Computed values

According to r2SCAN meta-GGA, YAuSi₂ (Cmcm, No. 63) has a principal EFG component Vzz at the Y site of -1.34 ×10²¹ V/m² and a (Vxx − Vyy)/Vzz at the Y site of 0.98.

According to r2SCAN meta-GGA, Na₆FeS₄ (P6₃mc, No. 186) has a volume per atom of 21.4 Å³ per atom.

According to r2SCAN shifted to the HSE06 gap, Zn2AsCl (I-42d) has an ordinary refractive index at 589 nm of 2.58 and a refractive index along the c axis at 589 nm of 2.74.

According to r2SCAN meta-GGA, Ag₃O (P2₁/m, No. 11) has a bare intraband plasma frequency ħω_p of 3.31 eV, a lowest principal unscreened plasma frequency of 2.03 eV, a fraction of incident sunlight absorbed by an opaque specimen of 60 %, a daylight transmission at 10 nm thickness of 43 %, a width of the photon-energy range with hyperbolic dispersion of 0.38 eV and a mean interband ε″ (800–2500 nm) of 8.7.

At the r2SCAN meta-GGA level, LaIrSn₅ (P4/mmm, No. 123) shows an enthalpy of formation of -0.37 eV atom⁻¹.

According to r2SCAN meta-GGA, BaIrPd₂In₄ (R3̄m, No. 166) has a Ba 5p orbital occupancy per atom of 5.9, a centroid of the occupied Ba 5p PDOS (EF = 0) of -13.88 eV, an Ir 5d orbital occupancy per atom of 8.2, a centroid of the occupied Ir 5d PDOS (EF = 0) of -2.39 eV, a Pd 4d orbital occupancy per atom of 9.4 and a centroid of the occupied Pd 4d PDOS (EF = 0) of -3.07 eV.

At the r2SCAN+rVV10 shifted to the HSE06 gap level, Rb2TcI5Br (I4mm) shows a RI (long-wavelength limit) of 2.28, an ion-clamped dielectric constant of 5.21, a real part of the complex refractive index at 589 nm of 2.84, a static electronic birefringence of 0.073, a birefringence at a wavelength of 589 nm of 0.196 and a direct absorption edge (α = 1 μm⁻¹) of 2.04 eV.

At the r2SCAN+rVV10 level, YBiSe (P4/nmm, No. 129) shows a C11 of 128 GPa, a C12 of 73.0 GPa, a C13 of 25.6 GPa, a C33 of 135 GPa, a C44 of 25.9 GPa and a C66 of 75.1 GPa.